DFT results

Task: estimate the DFT (r2SCAN) result for bismite (Bi2O3) (biaxially strained by +1.6% in the (001) plane).
Answer: εs 31
When unstrained Bi2O3 (P21/c) is measured, the static permittivity is 18.2 (298 K, at 2 MHz).